Computed values

PBEsol gives FeCoPt (P63/mmc) (at 4.5 GPa) (remark: doubtful) a magneto-crystalline anisotropy energy per atom (positive values indicate an easy axis) of -2.755 meV/atom and a MCA energy density (+ easy axis, − easy plane) of -36.09 MJ/m³.
PBEsol predicts that Co5Pt (P-62m, hexagonal) (remark: doubtful) has a magneto-crystalline anisotropy energy per atom (positive values indicate an easy axis) of 0.037 meV/atom and a MCA energy density (+ easy axis, − easy plane) of 0.526 MJ/m³.